DFT results

Ir2Mn5Zn (No. 38)
functional: MACE-MPA-0 (machine-learned potential)
volume: 12.9 Å³/atom

Cu7GeO8 (No. 8)
functional: rev-vdW-DF2
density of states within about 0.4 eV of the Fermi level: 0.575 states/eV per atom

Pb2HgSe3 (Immm)
functional: LDA
formation energy: -0.36 eV/atom

Al9NbTaTi (No. 42)
functional: WC
density of states within about 0.4 eV of the Fermi level: 0.276 states/eV per atom

SnCuAuAg (No. 156)
functional: PBEsol
volume: 17.5 Å³/atom

InAg3O2 (Cmce), -1% biaxial strain in the (100) plane
functional: PBEsol
volume: 18.5 Å³/atom

La2Ru6SiGe3 (P-6m2), -3.6% biaxial strain in the (0001) plane
functional: PBEsol
strain normal to the (0001) plane: 3.363 %

MoNbS4 (No. 187)
functional: LDA
density of states within about 0.2 eV of the Fermi level: 0.434 states/eV per atom